Calculated properties

formula & space group & case & functional & result \\
\hline
beta-MoGe2 & I4/mmm & (101) surface, 9.3 Å film & PBE & work function Φ 4.76 eV \\
AlIn₂GaP₄ & P-42m & - & WC & conduction-band effective mass 0.19 m_e \\
Al₆PAs₄Sb & P3m1 & - & PBE & unit-cell edge length a 4.084 Å; c 20.03 Å \\
HfSnPt₂S₈ & - & ultrathin sheet & HSE06 & computed E_g 1.95 eV \\
CoNiCu(11-20) slab & P3m1 & 6.2 Å thick layer & PBEsol & surface energy per unit area 2.49 J/m² \\
zinc-blende AlP & F-43m & (110) surface, 9.7 Å film & r2SCAN & surface energy per unit area 1.04 J/m² \\
In₆AlGaN₈ & Cm & - & SevenNet-l3i5 (machine-learned potential) & bulk modulus B 139 GPa \\
InGaSe2 & P63mc & sheet, 4 layers & PET-MAD-S 1.6+D3(BJ) (machine-learned potential) & cleavage energy 0.31 J/m² \\